Computed values

When the point defect Zr_Al in zinc blende AlAs in F-43m, no. 216 (charge +1, no free-carrier scattering, 1e20 defects/cm³) is calculated with r²SCAN + T-matrix and Boltzmann transport (remark: this method missed its lab check on dopants that give free carriers; the defect's scattering is probably a little low), the relative decrease in lattice thermal conductivity κL at 300 K is 67 % and the thermal resistivity increment ΔW (300 K) is 20 m K/kW. When the point defect Cu_i in diamond cubic Si in Fd-3m, no. 227 (charge +1, no free-carrier scattering, 1e20 defects/cm³) is calculated with HSE06 (partly with r²SCAN force constants) + T-matrix and Boltzmann transport (remark: the same calculation in r2SCAN missed its lab check on dopants that give free carriers), the relative decrease in lattice thermal conductivity κL at 300 K is 51 % and the thermal resistivity increment ΔW (300 K) is 5.9 m K/kW.